Formula & Space group & Functional & Calculated excess of the least direct gap over the band gap by DD-RSH-CAM [eV] \\
\hline
Ag1 Al1 Ge1 Se4 & I4̄, tetragonal & DD-RSH-CAM with spin-orbit coupling & 0.00 \\
H4 I4 K3 N1 & I4̄3m, cubic & DD-RSH-CAM with spin-orbit coupling & 0.00 \\
zinc aluminum selenide & I4̄, tetragonal & DD-RSH-CAM with spin-orbit coupling & 0.00 \\
Br1 Cl4 Cs3 Mg1 & I4/mcm, tetragonal & DD-RSH-CAM with spin-orbit coupling & 0.00 \\